Calculated properties

Within r²SCAN+rVV10, a sheet of GeSb2Te4 in R3m (2 layers) (remark: doubtful) is found to have an E_vac − E_CBM of 4.15 eV. Within r²SCAN+rVV10, an ultrathin sheet of WMoSe4 in Pmma (2-layer slab) is found to have a directionally averaged hole effective mass (harmonic mean) of 1.190 mₑ.